First-principles data

[r2SCAN+SOC] TiTaWAl intermetallic in P4mm, (110) surface, 9.2 Å film: DOS near E_F (about ±0.2 eV) = 0.707 states/eV per atom
[WC] NaRuF₆ (sodium ruthenium fluoride) in R3̄: theoretical largest energy gap near the Fermi level = 1.155 eV, theoretical HOMO-LUMO energy gap ΔE_HL = 1.155 eV
[hybrid DFT (HSE06)] TaMn₂Si (tantalum manganese silicide) in Fm3̄m: net magnetic moment μ = 0.25 μ_B/atom
[DFT-PBEsol] Cs₆Ag₃AuI₂ (cesium silver gold iodide) in C2 (remark: doubtful): electron effective mass m* = 0.76 m₀